Calculated properties

According to PBEsol ΔSCF on r2SCAN+rVV10 geometries, a surface Ru atom (bonded to H and 9 Ru; level with the adsorbate-free surface's top heavy atom; one of 4 alike) beside intact adsorbed Hf(NEt2)4 on bare Ru(0001) (coverage 0.63 per nm²) (remark: its lab check passed, but had no case like this) has a BE(Ru 3d5/2) relative to the Fermi edge with single-line experimental calibration of 279.70 eV and a Ru 3d5/2 CLS relative to the substrate component of -0.29 eV.
At the HSE06-D3(BJ)//r2SCAN+rVV10 level, the reaction Sc* + 3 F* + 3 HNMe2(g) → Sc vacancy + Sc(NMe2)3(g) + 3 HF(g) at a top Sc atom (originally bonded to 6 F) on ScF3(100) at its sixfold site (1.62 nm² cell) (remark: r2SCAN+rVV10 missed its lab check on which materials etch; includes a rearrangement of the surface; the vacancy's form may be peculiar to r2SCAN+rVV10) shows a net reaction energy per atom removed of 8.99 eV.
According to HISS, an O vacancy with added F near the SiO$_{2}$/4H-SiC(11$\bar{2}$0) interface (0.6 Å from interface 1 on the amorphous SiO$_{2}$ side) (remark: one site in one model; not checked against measurements) has an energy released on binding a free F atom, with the defect in charge state +1 both before and after of 6.39 eV, an energy released on binding a free F atom, with the defect in charge state 0 both before and after of 3.39 eV, an E$_{b}$(F) (free-atom reference, E$_{F}$ = E$_{V}$ of 4H-SiC, positive if bound) of 6.07 eV, a F binding energy relative to the gas-phase atom (positive when bound, E$_{F}$ midway between the VBM and CBM of 4H-SiC) of 4.89 eV and an energy released on binding a free F atom with the Fermi level at the bottom of the 4H-SiC conduction band of 4.85 eV.
According to DFT (r2SCAN), an O interstitial in VC (Fm$\bar{3}$m, no. 225) (ground-state site, kick-out geometry with O on the C site, O neighbors: 6 V and 1 C, matrix C shifted off-lattice, O source: H$_{2}$O, by-product: H$_{2}$) (remark: not checked against measurements; run without spin, though r2SCAN would give the crystal moments) has a solution energy without ZPE correction of 2.72 eV and a solution energy E$_{sol}$ including zero-point energy of 2.48 eV.
According to r2SCAN-D4//ωB97X-D3(BJ), gaseous SeH(NiPr2) (name: (diisopropylamido)hydridoselenium) (remark: not checked against measurements; the ion is at best metastable) has an adiabatic ionization energy of 6.98 eV.
According to r2SCAN+rVV10, the reaction SiCl3* → SiCl2* + Cl* (further dissociation; following Si2Cl6 → SiCl3* + SiCl3*; the grafted Si is bonded to one O of the surface; SiCl3 = trichlorosilyl) on clean monoclinic ZrO$_{2}$($\bar{1}$11) (slab model with a 1.33 nm² lateral cell) (remark: not checked against measurements; the saddle covers only part of the step) has a reaction barrier of 0.77 eV and a barrier for the reverse reaction of 0.99 eV.
According to r2SCAN-D4/SMD//B3LYP-D4, the aqueous cleavage of the Si-N bond of SiH(OH)2-NHSiH3 (a cluster model of silicon nitride) by HO2⁻ (keeping its O-O bond) (3 further explicit waters, etchant at 1 mol/L, associative path) (remark: this method missed its lab check; ωB97M-V's Si-N barriers are far below those from measured etch rates) has a Δ‡G at 25 °C (greatest increase from the reactants or any preceding local minimum) of 34.9 kJ/mol and a log10(k$_{Eyring}$/s⁻¹) per bond at 25 °C with 1 mol/L etchant of 6.7.
At the DFT (r2SCAN) level, an O atom (bonded to 4 In; 3.37 Å from the defect) at interstitial H (charge -1; as a hydroxyl; nearest metals Ga at 2.4 Å, In at 2.6 Å, In at 2.7 Å, In at 2.8 Å and In at 2.9 Å) in a-InGaO (In:Ga = 3:1) (remark: not checked against measurements; a learned potential made the glass; metals trap two of the electrons, and in HSE06 such forms are almost never as stable as charge +1; includes a lasting rearrangement of the glass; without the cell's charged background, about 0.2 eV higher per unit of positive charge; with the core hole its sign may differ) shows an initial-state O 1s core-level binding energy shift relative to the O average in the defect-free film of -0.02 eV and an initial-state ΔBE(O 1s) vs. the same atom without the defect of 0.20 eV.
According to DFT (r2SCAN), an O atom (bonded to 3 Ga; 2.67 Å from the defect) at an O vacancy holding one H (charge +1; as H on metal; the missing O was bonded to 3 Ga; nearest metals Ga at 1.8 Å, Ga at 2.0 Å, Ga at 2.1 Å, Ga at 3.1 Å and Ga at 3.6 Å) in a-InGaO (In:Ga = 1:5) (remark: not checked against measurements; a learned potential made the glass; without the cell's charged background, about 0.2 eV higher per unit of positive charge; with the core hole its sign may differ) has an initial-state O 1s core-level binding energy shift relative to the O average in the defect-free film of -0.69 eV and an initial-state ΔBE(O 1s) vs. the same atom without the defect of -0.14 eV.
At the r2SCAN with half a core hole level, an O atom (neighbours Zn at 1.90 Å (which has 3 O), Zn at 1.94 Å (4 O), Zn at 1.98 Å (4 O), Zn at 2.03 Å (4 O); 3.02 Å from the defect) at an O vacancy (charge 0; the missing O was bonded to 1 In and 3 Zn; nearest metals In at 2.1 Å, Zn at 2.2 Å, Zn at 2.5 Å, Zn at 2.7 Å and Zn at 3.1 Å) in a-InZnO (In:Zn = 1:5) (remark: such values missed their lab check; a learned potential made the glass; it may ionize in a larger cell) shows an O K-edge NEXAFS onset shift referenced to the same atom without the defect of -0.32 eV and an O K-edge absorption centroid shift relative to the same atom without the defect of 0.06 eV.
According to r2SCAN+rVV10, the reaction Ge-Se + HCl → Ge-Cl + H-Se of one molecule with one Ge-Se bond in GeSe$_{2}$ glass (TS for attack on Ge with 2 Se ligands, at one bond of length 2.44 Å selected for a low transition state, leaving Se attached to 2 Ge at 94° relative to the bond) (remark: a learned potential made the glass; the attacked bond doesn't fully break) has an attacked-Ge Bader charge of 0.80 e, an AIM charge on the departing selenium atom of -0.45 e, a net atomic charge of the molecule's Cl from Bader analysis of -0.50 e and a Bader charge on the transferred H atom of 0.27 e.
At the harmonic transition-state theory on r2SCAN+rVV10//rev-vdW-DF2 level, the reaction Sc(Me-amd)Cp2* → Sc(Me-amd)(Cp)* + (Cp)* on Al/Sc-terminated Al3Sc(111) precovered with 6.9 CH3 per nm² (2.03 nm² cell, Me-amd: N,N'-dimethylacetamidinate) (remark: the same calculation in rev-vdW-DF2 missed its lab check on clean surfaces' barriers; only an estimate, as no saddle converged; may be too fast, as any rise to the separated fragments isn't counted) shows a log10 k$_{f}$(200 °C) in s⁻¹ of -9.0, a log10 k$_{f}$(300 °C) in s⁻¹ of -5.4, a log10 k$_{f}$(400 °C) in s⁻¹ of -2.9 and a common logarithm of the reaction probability per surface collision from the gas phase at 300 °C, layer blocking not included of -18.5.
At the DFT-PBEsol level, Ag_3 on clean rutile TiO$_{2}$(110) (putative global minimum, unreacted with the surface) (remark: the same calculation in r2SCAN+rVV10 missed its lab check; depends on the slab's thickness) shows an E$_{b}$ = [n E$_{adatom}$/slab − E$_{cluster}$/slab − (n − 1) E$_{slab}$]/n of 0.95 eV, an energy to remove one atom from the cluster as an isolated adatom of 1.36 eV, an energy per atom relative to the bulk metal of 1.20 eV and an average binding energy per atom of the supported cluster, free-atom reference (positive = bound) of 1.89 eV.
According to r2SCAN+rVV10, an unsupported 12-cation-layer (011) slab cleaved from ferroelectric o-Hf$_{0.5}$Zr$_{0.5}$O$_{2}$ (Pca21) (polarization along the c axis, alternating Hf/Zr layers, bare surfaces) (remark: not checked against measurements; it may have no barrier to the lower form; only metastable; the k-mesh can miss a band edge) has a bulk-referenced electron affinity (positive polarization face) of 0.42 eV and an E$_{ea}$ relative to the bulk conduction-band edge (negatively polarised face) of 3.41 eV.
At the PBEsol ΔSCF on r2SCAN geometries level, an added O atom (bonded to 5 Ti at 2.08 to 2.24 Å; in the electrode's outer plane against the amorphous HfO2) at O on N's site (in the electrode's outer plane against the amorphous HfO2) in a stack of a-HfO$_{2}$/a-SiO$_{2}$ capacitor with TiN(001) top and bottom electrodes and an extra 1.7 O atoms per nm² (remark: atoms' shifts narrowly missed their lab check; one small model of the interface; the stack has a lower, rebuilt form; the oxide's binding energies are probably too high) shows an O 1s XPS peak position in binding energy (E$_{F}$ = 0, calibrated to one measured peak) of 530.83 eV.
At the level of a mean-field microkinetic model on optB88-vdW//rev-vdW-DF2 (worse than guessing on published processes), thermal CpCo(CO)2/N$_{2}$O ALD of Co on Co(0001) (doses: 10 Pa for 2 s then 100 Pa for 10 s, with 5 s purges) (remark: this model missed its lab check; the model has no sink for the precursor's carbon, so any that stays limits growth; self-limited growth, with solid Co3O4 favoured) shows a net Co GPC at 300 °C of 3.8 atoms/nm².
According to r2SCAN on r2SCAN+rVV10 geometries, a surface Ta atom (bonded to 10 Ta, and to B of the adsorbate; level with the adsorbate-free surface's top heavy atom; Ta-Ta 2.73 to 3.39 Å, Ta-adsorbate B 2.26 Å) beside reacted BCl3 (split into BCl (on Ta) and 2 × Cl (on Ta)) on clean Ta(110) surface (adsorbed at a surface density of 0.81 × 10¹⁴ per cm²) (remark: other products may be lower) has a net Bader charge of the tantalum atom in the ground state of 0.10 e and a q$_{Bader}$(Ta) with the core hole (hole charge included) of -0.63 e.
According to rev-vdW-DF2, the band of the symmetric C-H stretch of CH3 bonded to N (the lower in wavenumber of 2 such; one mode per cell) at the reacting site after the step N-H* + Hf(NMe2)4 → N-Hf(NMe2)3* + HNMe2 on β-Si$_{3}$N$_{4}$(10$\bar{1}$0) with surface densities of 4.5 nm⁻² for NH$_{2}$ and 4.5 nm⁻² for NH (computational cell 1.3 nm² in area) (remark: such values missed their lab check in r2SCAN+rVV10; the product may have lower forms) has an ω$_{harm}$ of 2784 1/cm.
At the r2SCAN+rVV10 on rescaled rev-vdW-DF2 geometries level, Si-terminated C49-TiSi$_{2}$(021) with subsurface interstitial H (axes a < c < b, 1.2 H atoms/nm², most stable site up to 2.37 Å deep) (remark: the same calculation in rev-vdW-DF2 missed its lab check on pure metals; the real surface would probably be partly covered by its own adatoms) shows an E$_{abs}$(H) vs. ½ H$_{2}$(g) (exothermic if < 0) of 0.56 eV and a relative energy (on-surface hydrogen taken as zero) of 0.99 eV.
According to RPBE//rev-vdW-DF2, the elementary step CHCHCHCCH* + * → CHCHCH* + CHC* on Al-terminated NiAl(100) has an activation energy from the adsorbed reactant of 1.62 eV.
According to ωB97M-V/SMD//B3LYP-D4, Si-Si bond cleavage in SiF$_{3}$-SiH$_{2}$OH (a cluster model of silicon) by HF$_{2}$⁻ in aqueous solution (3 additional explicit water molecules, 1 M etchant, associative mechanism) (remark: this method missed its lab check) has an electronic energy of the third intermediate relative to the separated reactants, with the bond broken and a new group on the center of -60.4 kJ/mol, an electronic energy of the fourth transition state relative to the separated reactants (Si-O forms) of -43.9 kJ/mol, an electronic energy of the fourth intermediate relative to the separated reactants (with the bond broken and a new group on the center) of -82.2 kJ/mol, an electronic energy of the fifth transition state relative to the separated reactants (3 H transfers) of -54.8 kJ/mol and an electronic energy of the exit-channel complex relative to the separated-reactant asymptote of -254.5 kJ/mol.
According to DD-PBE0 on HSE06 geometries, a complex of a Ni interstitial and a substitutional In impurity in c-Si (charge 0, spin 1/2, about Cs symmetry, nucleus: Ni with 5 Si at 2.27 to 2.37 Å and 1 In at 2.53 Å, part of the defect and with the most spin) (remark: transition-metal guests' couplings missed their lab check; the orbital term is left out, and may be large) has a dipolar hyperfine parameter T for ⁶¹Ni (A$_{∥}$ = A$_{iso}$ + 2T) of 24.0 MHz.
According to PBEsol at r2SCAN's lattice, Mg on Ga's site next to interstitial H in zinc-blende GaP (F-43m) (charge 0, Cs symmetry, local vibrational mode: the highest of 6, mainly a stretch of P-H) (remark: the cell may be too small; rough, as the stretch pulls hard on its neighbours) has a harmonic frequency calculated in the 64-atom host supercell with one k-point of 2222 1/cm.
At the PW6B95-D3(BJ)//ωB97X-D3(BJ) level, the gas-phase silylation Ni(Me-amd)2 + Si2H6 → Ni(Me-amd)(SiH3) + SiH3N(C(CH3)(NCH3))(CH3) (Me-amd: N,N'-dimethylacetamidinate) (remark: not checked against measurements) shows a H(products) − H(reactants) at 298 K of 65.9 kJ/mol.
At the r2SCAN+rVV10 on rescaled r2SCAN geometries level, N at a vacancy trap on the Ti sublattice of Ti$_{5}$Si$_{3}$ (P6$_{3}$/mcm, no. 193) (Ti vacancy plus N, lowest of the inequivalent sites, 5 Ti in the first shell, vacancy formation energy included, N reference NH$_{3}$ minus released H$_{2}$, removed Ti relative to pure Ti) (remark: not checked against measurements; a site further from the vacancy may bind it more) shows a solution energy without ZPE correction of 1.04 eV and a ZPE-corrected solution energy (ZPE from r2SCAN) of 0.60 eV.
At the RPBE//rev-vdW-DF2 level, chd adsorbed on Mo(110) precovered with 2.3 acac per nm² (1.75 nm² cell, acac: acetylacetonate, chd: 1,3-cyclohexadiene) (remark: the same calculation in rev-vdW-DF2 missed its lab check on clean surfaces; the layer has a lower arrangement that the search missed) shows a ΔE$_{ads}$ (negative for stable adsorption) of 0.89 eV.
According to r2SCAN on HSE06 geometries, a Hg atom occupying a Si lattice site in zinc-blende Si$_{0.5}$Ge$_{0.5}$ (an ordered alloy, charge 0, spin 1, about C3v symmetry, nucleus: Si with 4 Ge at 2.40 Å, 5.97 Å from the atom with the most spin, mean of 6 alike) (remark: the ground state is unsure) has a local spin population from Voronoi analysis of 0.018 electrons.
At the rev-vdW-DF2 + harmonic transition-state theory level, P migration at Pt(111) (toward the bulk) (2.1 × 10¹⁴ P atoms/cm², from the preferred adsorption site to the preferred site up to 2.15 Å below the surface) (remark: not checked against measurements; the highest saddle may be that of a move along the surface) shows a lg(k/s⁻¹) at 200 °C of -3.8, a lg(k/s⁻¹) at 300 °C of -0.9 and a lg(k/s⁻¹) at 400 °C of 1.1.
At the harmonic transition-state theory on rev-vdW-DF2 level, the reaction Al(acac)I2* → AlI2* + acac* on Al/Cu-terminated θ-CuAl2(101) (acac: acetylacetonate) (remark: this method missed its lab check on barriers; the path may rise further; a lower minimum than the products' lies just after the saddle; only an estimate, as no saddle converged) shows a log10 k$_{b}$ (s⁻¹ per site, unit coverages) at 300 °C of 11.6.
At the HSE06 (partly with r2SCAN force constants) + T-matrix level, a Zr atom occupying a Ga lattice site in ZnInGaO$_{4}$ (R3m, no. 160) (ordered cell, defect charge +1) (remark: not checked against measurements; the defect's scattering is probably a little low; a charged defect's resonance can depend on the cell's size; the real, disordered material conducts heat much less well) shows a frequency of the lowest phonon-scattering resonance, sharp or broad, determined from scattering phase shifts of 3.1 THz.
According to r2SCAN+rVV10, a threefold-coordinated Ga atom with one dangling bond and three N neighbours, near the interface between SiO$_{2}$ and the polar faces of GaN (0.7 Å into the GaN from interface 1, the Ga face, (0001), of GaN against SiO2, total charge 0, reaction: Ga-H + HF → Ga-F + H2) (remark: one path at one site in one model; an end point may not be fully relaxed; not checked against measurements) has a total-energy change from separated reactants to separated products of -0.87 eV.
According to DFT (r2SCAN), an O atom (bonded to 1 In, 1 Ga and 1 Zn; 2.95 Å from the defect) at interstitial H (charge -1; as a hydroxyl; nearest metals Zn at 2.5 Å, Ga at 2.5 Å, Ga at 2.6 Å, Zn at 2.9 Å and Ga at 3.1 Å) in a-In–Ga–Zn–O with cation ratio In:Ga:Zn = 1:2:1 (remark: not checked against measurements; a learned potential made the glass; it may ionize in a larger cell; metals trap two of the electrons, and in HSE06 such forms are almost never as stable as charge +1; includes a lasting rearrangement of the glass; without the cell's charged background, about 0.2 eV higher per unit of positive charge; with the core hole its sign may differ) has an initial-state O 1s core-level binding energy shift relative to the O average in the defect-free film of -0.41 eV and an initial-state ΔBE(O 1s) vs. the same atom without the defect of -0.20 eV.